DFT results

- the reaction HCOOH* → CHOH* + O* on Ru(0001) precovered with 2.9 CH2CHCH2 per nm², 1.02 nm² cell: harmonic transition-state theory on rev-vdW-DF2 (remark: this method missed its lab check on clean surfaces' barriers; an adsorbed state may be short-lived) log10(k_rev/s⁻¹) at 300 °C, per site at unit coverages 4.2
- rock salt GaN with Li on 4.17% of the cation sites and P on 4.17% of the cation sites, stress-free, one quasi-random Ga44Li2P2N48 cell: PBEsol (remark: the same calculation in r2SCAN+rVV10 missed its lab check) relative energy (wurtzite phase = 0) 775.2 meV per formula unit
- bare monoclinic HfO2(-111), reaction CCTBA → CO* + C11H10Co2O5* (dissociative adsorption), 1.31 nm² cell: r2SCAN+rVV10 zero-point vibrational energy (ZPVE) correction to the TS energy, relative to the separated reactants -0.09 eV, difference in zero-point energy between the product and the separated reactants (product minus reactants) -0.03 eV
- Cl at the coincidence interface of Cu(111) with Mo(110), one solute atom per 1.11 nm², matched at 10:8 surface cells, rotated by 5.3°, Mo strained by 0.3% and -1.7%: RPBE (remark: the same calculation in r2SCAN missed its lab check; an idealized interface, with no sites tried inside the Mo; the conductor would break within itself first) change in Griffith work of interfacial separation per solute atom (Rice-Wang, negative if embrittling), solute on the molybdenum fracture surface -3.85 eV
- bare, unpassivated (10-10) GaN, C atom (bonded to 3 H and C) of intact adsorbed EtSH, surface coverage 1.01 nm⁻²: PBEsol ΔSCF on r2SCAN+rVV10 geometries (remark: its lab check passed, but had no case like this; at best metastable, as a reacted form is lower) C 1s BE (vs. E_vac of the adsorbate-free surface, one-point calibration to experiment) 290.47 eV
- amorphous Al2O3 capped with amorphous HfO2, O atom (bonded to 3 Al at 1.73 to 1.87 Å; 4.8 Å from the defect's centre; 4.2 Å into the amorphous Al2O3 from the interface) at an O vacancy (charge 0; 3.1 Å into the amorphous Al2O3 from the interface) in a stack: r2SCAN ΔSCF on HSE06 geometries (remark: atoms' shifts narrowly missed their lab check; one small model of the interface) O 1s core-level shift (CLS) referenced to the same atom in the defect-free cell -0.08 eV
- lone hafnium adatom on suspended monolayer 1H-WSe2 with one W and three of its coordinating Se atoms missing, cut from the upper surface, adsorbed from below: r2SCAN+rVV10 Bader charge of Hf 1.60 e, Hf magnetic moment (Hirshfeld) 0.24 μB, spin moment of the whole cell (N↑ − N↓) 2 μB, shortest hafnium–selenium distance 2.58 angstrom, shortest hafnium–tungsten distance 3.11 angstrom
- AbbA CbA SnSSe/GaSe bilayer, SnSSe on top with its S plane facing GaSe, then Sn, then Se, bottom-up stacking notation, uppercase anions, strained into a commensurate 1×1 cell: HSE06-D3(BJ) on r2SCAN+rVV10 geometries (remark: not checked against measurements) Δφ (electrostatic potential in vacuum, above minus below) 262.2 mV
- amorphous ternary oxide containing indium and zinc in a mole ratio of 2 to 1, In atom (bonded to 6 O; 3.94 Å from the defect) at an O vacancy holding one H (charge +1; as H on metal; the missing O was bonded to 3 In and 1 Zn; nearest metals Zn at 2.0 Å, In at 2.1 Å, In at 2.2 Å, In at 2.8 Å and In at 3.5 Å): r²SCAN (remark: not checked against measurements; a learned potential made the glass; without the cell's charged background, about 0.2 eV higher per unit of positive charge; with the core hole its sign may differ) In 1s binding energy shift without final-state effects, relative to the In average in the defect-free film -0.17 eV, initial-state In 1s core-level binding energy shift relative to the same atom in the defect-free structure 0.02 eV
- germanium, substitutional carbon paired with substitutional sulfur (C_Ge–S_Ge), at the measured lattice, charge 0, atom: C with 3 Ge at 1.94 Å, part of the defect: HSE06 ΔSCF on r2SCAN geometries (remark: such values missed their lab check; one k-point can split like atoms by about 0.3 eV) ΔE_B(C 1s) relative to C_Ge (q = 0) -1.81 eV
- MgO in Fm-3m, Cu on Mg's site, net spin 1 μB at charge 0 and 0 μB at charge -1: r2SCAN + one-dimensional multiphonon theory with HSE06 coupling (remark: such values missed their lab check badly, and real capture can be far faster) direct nonradiative multiphonon electron capture cross section at T = 300 K, initial charge state 0 5.5e-18 cm²
- a-InGaZnO (In:Ga:Zn = 2:3:1), O atom (bonded to 2 In and 2 Zn; 3.61 Å from the defect) at interstitial H (charge -1; as a hydroxyl; nearest metals Ga at 2.3 Å, Ga at 2.4 Å, In at 2.7 Å, In at 2.8 Å and In at 3.0 Å): LAK on r2SCAN geometries (remark: such values missed their lab check; a learned potential made the glass; metals trap two of the electrons, and in HSE06 such forms are almost never as stable as charge +1; includes a lasting rearrangement of the glass) ¹⁷O quadrupole coupling C_Q (eQV_zz/h) -2.42 MHz